DFT results

According to r2SCAN+rVV10, C₁₄H₁₅N₃ in P-1 has an electron effective mass along a direction 23° from [1−1−1] of 4.3 mₑ, an electron effective mass along a direction 21° from [11−1] of 11 mₑ and an electron effective mass along a direction 7° from [101] of 21 mₑ.

According to r2SCAN+rVV10, Ba₃Bi₆In₂Sn in P-3m1 has a band center ε_5s − EF of occupied Sn states of -6.89 eV, a number of electrons in occupied 5p states per Sn atom of 2.4, a number of electrons in occupied 6s states per Bi atom of 1.8, a band center ε_6s − EF of occupied Bi states of -10.77 eV, a number of electrons in occupied 6p states per Bi atom of 3.6 and a band center ε_6p − EF of occupied Bi states of -2.32 eV.

According to r2SCAN+rVV10, Ni₂S₃V in P2₁/m has a closest Ni–S contact distance of 2.18 Å and a closest V–S contact distance of 2.24 Å.

According to r2SCAN+rVV10, Cs₃Pu₂Se₆Y in C2/m has a volume of 33.1 Å3/atom.

According to r²SCAN, Eu(BH4)2 in Pbcn has an electron effective mass along c of 0.63 mₑ, an effective mass of electrons along the crystallographic b axis of 1.1 mₑ and an electron mass parallel to the a-axis of 2.2 mₑ.

At the r²SCAN level, Zr3NiRhCuAl3 in P-6 shows a number of electrons in occupied 4d states per Zr atom of 3.0, a band center ε_4d − EF of occupied Zr states of -2.33 eV, a number of electrons in occupied 3d states per Ni atom of 8.9, a band center ε_3d − EF of occupied Ni states of -2.33 eV, a number of electrons in occupied 4d states per Rh atom of 8.3 and a band center ε_4d − EF of occupied Rh states of -3.29 eV.

According to r2SCAN+U, As₂CuO₈Sr₂ in C2/m has a TMF of 39 K, a ΘCW of -40 K, a magnon bandwidth of 20 meV and a maximum spin-wave velocity of 16 km s⁻¹.

According to r2SCAN+rVV10, Al₂Se₅ in I4/m has a me* of 0.90 mₑ.

According to r2SCAN+U, IrMnO₆Pb in P-31c has an enthalpy of formation of -1.31 eV/atom.

According to r²SCAN, MoNi6Al in P4/mmm has a Mo-site Vzz of 3.96 ×10²¹ V/m², a η of the EFG at Mo of 0.00, an absolute value of eQV_zz/h at the molybdenum nucleus of 2.10 MHz, a Mo NQR frequency ν_NQR (highest line) of 0.631 MHz, an Al-site Vzz of 0.05 ×10²¹ V/m² and a η of the EFG at Al of 0.00.

At the r²SCAN level, GaNiS₂ in P-4m2 shows a mean Bader charge on nickel atoms of 0.54 e, a mean Bader charge on gallium atoms of 1.25 e and a mean Bader charge on sulfur atoms of -0.90 e.

At the r²SCAN level, AgAlZn₄ in F-43m shows an intraband plasma frequency of 6.69 eV, a Fermi velocity vF (rms) of 11.0 ×10⁵ m/s and a resistivity–mean free path product (ρλ) of 12.6 ×10⁻¹⁶ Ω m².